Crystal & Space group & Theory & Speed of sound (longitudinal, polycrystalline) [km s⁻¹] & Aggregate shear-wave velocity V_S [km s⁻¹] & Elastic Debye temperature θ_D [K] \\
\hline
L12 Fe3Pt & Pm-3m & EAM (force field) & 4.051 & 1.690 & 249.1 \\